Computed values

[r2SCAN+U+rVV10] Mn₂GeCl₆ [C2/m]: average electron effective mass = 2.50 m_e
[DFT (r2SCAN)] Li₃YPu₂S₆ [C2/m]: average electron effective mass = 28.00 m_e